Simulation summary

Within r2SCAN meta-GGA, the 99Ru Mössbauer spectrum of RuMg₂RaH₈ [P4₂/mmc, No. 131] is found to have an isomer shift at Ru nuclei with respect to a metallic Ru absorber of -0.19 mm/s, a Mössbauer quadrupole coupling of ruthenium of -0.62 mm/s, a main component Vzz of the EFG tensor at Ru of -8.04 ×10²¹ V/m² and an asymmetry parameter of the electric field gradient at Ru of 0.00.
Within HSE06 hybrid DFT, Pu₃Cs₄O₁₀ [Amm2, No. 38] is found to have a calculated smallest direct band-gap energy Eg,dir of 1.84 eV.